First-principles data

We ran r2SCANh on monoclinic GaAl₅As₄Sb₂ in #8 (remark: doubtful: it includes the strain energy of another functional's geometry) and found that its formation energy referenced to the Imm2 phases of Al₃As₂Sb and Ga₃As₂Sb is -3.556 meV per atom. When monoclinic Ga₃Al₃As₄Sb₂ in #8 is calculated with WC (remark: doubtful: it includes the strain energy of another functional's geometry), the formation energy referenced to the Imm2 phases of Al₃As₂Sb and Ga₃As₂Sb is 3.041 meV per atom.